{"compound": "TiTaMo2Al8", "space_group": "Imm2", "system": "neutral Al vacancy (next to 6 Al, 3 Mo, 1 Ta and 2 Ti), 36-atom cell, from the pure elements", "method": "DFT-PBEsol", "E_f [eV]": 1.92}